First-principles data

With RPA@r²SCAN, we obtain for Hf2VPt [P4/mmm, #123] a ΔE_f of -0.53 eV/atom.
With HSE06 hybrid DFT, we obtain for CuCd2InS4 [I-42m, #121] a ΔE_f of -0.71 eV/atom.
With MACE-MPA-0 (machine-learned potential), we obtain for ZnSiO3 [Ibam] a ΔE_f of -2.40 eV/atom. In the lab, ZnSiO3 (phase not stated) shows a formation enthalpy of -1260 kJ/mol (298 K).
Calculations on Ta2NbRu3Ni3Cu3 [P-1] with HSE06 hybrid DFT yield a ΔE_f of -0.22 eV/atom.